| Compound | Space group | Case | Functional | Remark | Result | expt. |
|---|---|---|---|---|---|---|
| Ag | Fm-3m, no. 225 | biaxially strained by -1% in the (001) plane | DFT-r2SCAN | - | density of states within about 0.2 eV of the Fermi level 0.257 states/eV per atom; mean Fermi velocity 14.72 10⁵ m/s; Drude plasma energy (mean over directions) 9.372 eV; Drude plasma energy (in the basal plane) 9.371 eV; Drude plasma energy (along c) 9.374 eV; resistivity times mean free path, ρλ (mean over directions) 8.441 10⁻¹⁶ Ω m² | unstrained Ag (Fm-3m): plasma energy 9.2 eV (Drude fit with constant interband permittivity), plasma energy 9.1 eV (Drude model parameter), plasma energy 9.1 eV (Drude, interband term separate) |
| ScCu2Al | Fm-3m, no. 225 | - | DFT-PBEsol | - | density of states within about 0.2 eV of the Fermi level 0.391 states/eV per atom; mean Fermi velocity 5.618 10⁵ m/s; shear modulus (Hill average) 53.15 GPa; Young's modulus (Hill average) 138.7 GPa; elastic constant C11 162.9 GPa; elastic constant C12 95.78 GPa | - |
| hexagonal TaB2 | - | - | LDA (VWN) | - | density of states within about 0.2 eV of the Fermi level 0.319 states/eV per atom; mean Fermi velocity 8.983 10⁵ m/s | - |
| Nb3In | Pm-3n | - | DFT-PBEsol | - | density of states within about 0.2 eV of the Fermi level 1.557 states/eV per atom | - |
| Ta2RuAl | I4/mmm, no. 139 | same cell size and shape as Ta2RuCu | DFT-PBE | - | density of states within about 0.2 eV of the Fermi level 0.934 states/eV per atom; mean Fermi velocity 4.227 10⁵ m/s | - |
| ordered AlP0.5As0.5 | R-3m, no. 166 | - | DFT (LDA) | - | density of states within about 0.2 eV of the Fermi level 0.316 states/eV per atom; mean Fermi velocity 7.182 10⁵ m/s | - |
| rutile OsO2 | - | 10 GPa | DFT-PBE | - | density of states within about 0.2 eV of the Fermi level 0.447 states/eV per atom | - |
| TiPt2Al | P4mm | - | DFT-PBEsol | - | density of states within about 0.2 eV of the Fermi level 0.516 states/eV per atom; mean Fermi velocity 3.117 10⁵ m/s; shear modulus (Hill average) 46.89 GPa; Young's modulus (Hill average) 129.4 GPa; elastic constant C11 202.1 GPa; elastic constant C12 189.8 GPa | - |
| rock salt TiN | - | uniaxial strain ε = -2% along [111] | RPBE | - | density of states within about 0.2 eV of the Fermi level 0.439 states/eV per atom; mean Fermi velocity 6.768 10⁵ m/s; Drude plasma energy (mean over directions) 7.540 eV; Drude plasma energy (in the basal plane) 7.472 eV; Drude plasma energy (along c) 7.676 eV; resistivity times mean free path, ρλ (mean over directions) 6.133 10⁻¹⁶ Ω m² | unstrained TiN (Fm-3m): plasma energy 7 eV |
| C15 TaV2 | Fd-3m | at 2 GPa | DFT-PBE | - | density of states within about 0.2 eV of the Fermi level 1.357 states/eV per atom | - |
| fcc La | - | biaxially strained by +1% in the (001) plane | DFT-PBEsol | - | density of states within about 0.2 eV of the Fermi level 1.805 states/eV per atom; mean Fermi velocity 4.567 10⁵ m/s; Drude plasma energy (mean over directions) 5.993 eV; Drude plasma energy (in the basal plane) 5.978 eV; Drude plasma energy (along c) 6.021 eV; resistivity times mean free path, ρλ (mean over directions) 6.961 10⁻¹⁶ Ω m² | - |
| delta-Al3Ni2 | - | uniaxial strain ε = +2% along [0001] | DFT-PBEsol | - | density of states within about 0.2 eV of the Fermi level 0.263 states/eV per atom; Drude plasma energy (mean over directions) 5.332 eV; Drude plasma energy (in the basal plane) 5.746 eV; Drude plasma energy (along c) 4.387 eV; resistivity times mean free path, ρλ (mean over directions) 13.63 10⁻¹⁶ Ω m²; resistivity times mean free path, ρλ (in the basal plane) 11.82 10⁻¹⁶ Ω m² | - |
| RuMoCSi | P3m1, no. 156 | - | DFT-r2SCAN | - | density of states within about 0.2 eV of the Fermi level 0.717 states/eV per atom; mean Fermi velocity 3.130 10⁵ m/s; Drude plasma energy (mean over directions) 4.555 eV; Drude plasma energy (in the basal plane) 5.126 eV; Drude plasma energy (along c) 3.112 eV; resistivity times mean free path, ρλ (mean over directions) 9.199 10⁻¹⁶ Ω m² | - |
| MoCu | P4/nmm, no. 129 | - | DFT-PBE | - | density of states within about 0.2 eV of the Fermi level 0.609 states/eV per atom; mean Fermi velocity 3.951 10⁵ m/s | - |
| 1T-PdTe2 | - | 2 GPa | WC+SOC | - | density of states within about 0.2 eV of the Fermi level 0.490 states/eV per atom; mean Fermi velocity 6.611 10⁵ m/s | - |
| rock salt CdO | - | uniaxial strain ε = +0.8% along [111] | DFT-PBE | - | density of states within about 0.2 eV of the Fermi level 0.040 states/eV per atom | - |
| Nb2B | P-3m1, no. 164 | - | DFT-r2SCAN | - | density of states within about 0.2 eV of the Fermi level 0.642 states/eV per atom; elastic constant C11 366.9 GPa; elastic constant C12 117.2 GPa; elastic constant C13 96.58 GPa; elastic constant C33 342.4 GPa; elastic constant C44 15.16 GPa | - |
| TaNbN | P3m1 | - | DFT-PBEsol | - | density of states within about 0.2 eV of the Fermi level 0.382 states/eV per atom; mean Fermi velocity 6.385 10⁵ m/s; shear modulus (Hill average) 131.4 GPa; Young's modulus (Hill average) 339.2 GPa; elastic constant C11 462.1 GPa; elastic constant C12 127.8 GPa | - |
| L12 YIn3 | - | 6 GPa | DFT-r2SCAN | - | density of states within about 0.2 eV of the Fermi level 0.424 states/eV per atom | - |
| YAu2Sn | Fm-3m | - | DFT (LDA) | - | density of states within about 0.2 eV of the Fermi level 0.307 states/eV per atom; mean Fermi velocity 10.63 10⁵ m/s | - |
| TaMo3 | P4/mmm, no. 123 | same cell size and shape as WMo3 | DFT-PBE | doubtful | density of states within about 0.2 eV of the Fermi level 0.518 states/eV per atom | - |
| Li3Ga2 | R-3m, no. 166 | - | DFT-PBE | - | density of states within about 0.2 eV of the Fermi level 0.194 states/eV per atom | - |
| β-MgPd3 | Pm-3m | on the lattice of TiPd3 | DFT (LDA) | - | density of states within about 0.2 eV of the Fermi level 0.938 states/eV per atom; mean Fermi velocity 3.420 10⁵ m/s | - |
| SbAl | Pmmn, no. 59 | - | PBE+rVV10L | - | density of states within about 0.2 eV of the Fermi level 0.442 states/eV per atom; mean Fermi velocity 8.807 10⁵ m/s | - |
| AlAg | P3m1, no. 156 | - | DFT-PBE | - | density of states within about 0.2 eV of the Fermi level 0.282 states/eV per atom; mean Fermi velocity 8.324 10⁵ m/s | - |
| Hf2Ge | I4/mcm, no. 140 | biaxially strained by +1.2% in the (001) plane | DFT-PBE | doubtful: the k-mesh, or the interpolation on it, may be too coarse | density of states within about 0.2 eV of the Fermi level 0.322 states/eV per atom | - |
| MoAg2 | Immm | on the lattice of MoPt2 | BLYP | - | density of states within about 0.2 eV of the Fermi level 1.067 states/eV per atom; mean Fermi velocity 3.012 10⁵ m/s; spin polarisation near the Fermi level 8.58 %; largest spin moment on one atom 0.424 μB | - |
| B2 CoAl | - | - | DFT-r2SCAN | - | density of states within about 0.2 eV of the Fermi level 0.362 states/eV per atom; mean Fermi velocity 3.212 10⁵ m/s; Drude plasma energy (mean over directions) 3.802 eV; resistivity times mean free path, ρλ (mean over directions) 19.63 10⁻¹⁶ Ω m² | - |
| HfTi2N3 | P-3m1 | on the lattice of HfZr2N3 | DFT-r2SCAN | - | density of states within about 0.2 eV of the Fermi level 0.442 states/eV per atom | - |
| ZrVC2 | R3m, no. 160 | same cell size and shape as ZrSiC2 | DFT (LDA) | - | density of states within about 0.2 eV of the Fermi level 0.624 states/eV per atom; mean Fermi velocity 2.650 10⁵ m/s | - |
| VWSi4 | P4/mmm | - | DFT-PBEsol | - | density of states within about 0.2 eV of the Fermi level 0.311 states/eV per atom; shear modulus (Hill average) 175.9 GPa; Young's modulus (Hill average) 412.0 GPa; elastic constant C11 346.9 GPa; elastic constant C12 155.3 GPa; elastic constant C13 96.62 GPa | - |
| D022 TiAl3 | I4/mmm, no. 139 | - | DFT-PBE | - | density of states within about 0.2 eV of the Fermi level 0.446 states/eV per atom; mean Fermi velocity 4.555 10⁵ m/s | - |